DFT results

Crystal; Space group; Case; Functional; Remark; Result
c-boron arsenide; -; arsenic–hydrogen complex (As_B–Hᵢ), defect charge of -1; r2SCAN; "such values missed their lab check; one k-point can split like atoms by about 0.3 eV"; "initial-state ΔBE(As 3d) vs. defect-free crystal (single atom at r = 0.8 Å from defect center) -0.62 eV; initial-state ΔEB(As 3d) w.r.t. perfect crystal (avg. of 2 atoms at r = 2.4 Å from defect center, lower-valued of 2 site types at this r) -0.48 eV; initial-state ΔEB(As 3d) w.r.t. perfect crystal (one atom at r = 2.4 Å from defect center, higher-valued of 2 site types at this r) -0.31 eV; initial-state ΔBE(As 3d) vs. defect-free crystal (single atom at r = 3.0 Å from defect center) -0.27 eV; initial-state As 3d BE shift vs. the perfect crystal (avg. of 2 atoms, 3.1 Å from defect center) -0.25 eV; initial-state ΔBE(As 3d) vs. defect-free crystal (single atom at r = 3.4 Å from defect center) -0.92 eV"
zinc-blende GaAs; F-43m; W on Ga's site, charge -1; r2SCAN; "such values missed their lab check; one k-point can split like atoms by about 0.3 eV"; initial-state As 3d BE shift vs. the perfect crystal (avg. of 4 atoms, 2.4 Å from defect center) -0.51 eV